Within r²SCAN, Au₂SnBi (Cm, No. 8) (remark: doubtful) is found to have a DOS within ~0.4 eV of EF of 0.370 states/eV per atom.
BeZrIrAl (F-43m, No. 216) was studied in PBEsol, where its bulk modulus equals 176 GPa.